Simulation summary

formula  system  theory  remark  log10 k_des (s⁻¹) at 200 °C  log10 k_des (s⁻¹) at 300 °C  log10 k_des (s⁻¹) at 400 °C
Ru(10-11) with adsorbed RuO₂  -  detailed balance with unit sticking on optB88-vdW//rev-vdW-DF2  the same calculation in rev-vdW-DF2 missed its lab check on binding energies  -46.4  -35.1  -27.3
chd adsorbed on Mo(110)  chd: 1,3-cyclohexadiene  detailed balance with unit sticking on rev-vdW-DF2  this method missed its lab check on binding energies  -10.8  -5.8  -2.3
SiHI₃(ads) on Si-terminated MoSi₂(112), tetragonal phase  -  detailed balance with unit sticking on r²SCAN+rVV10//rev-vdW-DF2  the same calculation in rev-vdW-DF2 missed its lab check on binding energies; a pose with a barely broken bond is lower; some starts fell apart, so it may be short-lived  9.7  10.9  11.8